Simulation summary

Tl2HgSnTe4 (I-42m, No. 121) by r²SCAN shifted to the HSE06 gap+SOC → refractive index for 589 nm light polarised normal to the c axis 3.86, refractive index n in the crystallographic c direction at λ = 589 nm 4.69
C18H10F2N2O (P-1, No. 2) by r²SCAN+rVV10 → occupation n_2p per C atom 2.7, occupied C 2p band centre relative to the VBM -4.92 eV, occupation n_1s per H atom 0.7, occupied H 1s band centre relative to the VBM -5.75 eV, occupation n_2p per O atom 4.3, occupied O 2p band centre relative to the VBM -5.67 eV
NiCu4Au (C2/m, No. 12) by r2SCAN meta-GGA → Drude plasma frequency 6.21 eV, root-mean-square Fermi velocity 6.80 ×10⁵ m/s, ρ_0λ product 9.07 ×10⁻¹⁶ Ω m², ω_p,min 5.93 eV, maximum plasma energy ħω_p 6.60 eV, ρ_0λ along the best axis 8.39 ×10⁻¹⁶ Ω m²
Y2CoAgC (P4/mmm) by r2SCAN meta-GGA → Re ε_r at 633 nm wavelength 3.1, imaginary part of the relative permittivity at 633 nm 13